{"formula": "Mo3NbSe8", "sg": "Pmm2, orthorhombic", "xc": "r2SCAN+D3(BJ)", "average volume per atom [Å³ per atom]": 20.8}
{"formula": "Sn3S5Se", "sg": "Cm, monoclinic", "case": "strained +0.75% in shear between [100] and [010]", "xc": "PBE+D3(BJ)", "remark": "doubtful: the k-points may have missed a band edge, or a crossing of bands", "computed energy gap [eV]": 1.03}